{"compound": "a-InGaZnO (In:Ga:Zn = 3:1:2)", "system": "17 non-hydroxyl O atoms (those within 4 Å of the defect) at an O vacancy holding two H (charge +2; as one H on metal and a hydroxyl; the missing O was bonded to 2 In and 1 Ga; nearest metals In at 2.1 Å, In at 2.4 Å, Ga at 2.4 Å, Ga at 3.2 Å and Zn at 3.5 Å)", "method": "r²SCAN", "remark": "not checked against measurements; a learned potential made the glass; without the cell's charged background, about 0.2 eV higher per unit of positive charge", "average initial-state O 1s BE shift vs. the same atoms in the defect-free cell [eV]": 0.15}
{"compound": "amorphous InGaZnO4", "system": "13 O atoms (those within 4 Å of the defect) at an O vacancy holding one H (charge -1; as H on metal; the missing O was bonded to 1 Ga and 2 Zn; nearest metals Zn at 1.9 Å, Ga at 2.0 Å, Zn at 2.1 Å, Ga at 2.6 Å and Zn at 2.9 Å)", "method": "r²SCAN", "remark": "not checked against measurements; a learned potential made the glass; metals trap two of the electrons, and in HSE06 such forms are almost never as stable as charge +1; includes a lasting rearrangement of the glass; without the cell's charged background, about 0.2 eV higher per unit of positive charge", "average initial-state O 1s BE shift vs. the same atoms in the defect-free cell [eV]": 0.03}